Simulation summary

Crystal, System, Functional, Remark, Mean energy of the minority-spin Ce f level in the conduction band (above the valence band edge) [eV], Bottom of the minority-spin Ce f level in the conduction band (above the valence band edge) [eV], Top of the minority-spin Ce f level in the conduction band (above the valence band edge) [eV], Filling of the minority-spin Ce f level in the conduction band [%], Share on Ce of the minority-spin Ce f level in the conduction band [%]
InGaZnO4 (R3m) with Ce on 25% of the In sites (3.1×10²¹ cm⁻³), "crystal with Ga and Zn in separate layers, periodic array of neutral dopants, at the undoped r2SCAN lattice, no spin-orbit coupling", TASK on r2SCAN geometries, "not checked against measurements; dopant states pin the Fermi level, so the carrier count is an estimate", 5.41, 5.18, 5.78, 0.0, 94
"InGaZnO4:Ce (R3m, 11.1% substitution on the Ga site, [Ce] = 1.4×10²¹ cm⁻³)", "Ga and Zn on separate crystal planes, periodically arranged neutral dopants, cell fixed to the undoped r2SCAN one, spin-orbit interaction omitted", LAK on r2SCAN geometries, "not checked against measurements; dopant states pin the Fermi level, so the carrier count is an estimate", 4.56, 4.22, 5.10, 0.0, 87